PW91 run on (0001) hcp germanium surface, film thickness 7.5 Å (remark: doubtful: it includes the strain energy of another functional's geometry) finished: γ_surf = 0.51 J/m2 [measured: Ge (Fd-3m): surface energy 1.06 J/m² ({111} implied)]